Simulation summary

Al₃N₂P (#119), neutral P vacancy, 54-atom cell, from the pure elements / r²SCAN+D4 / formation energy 1.20 eV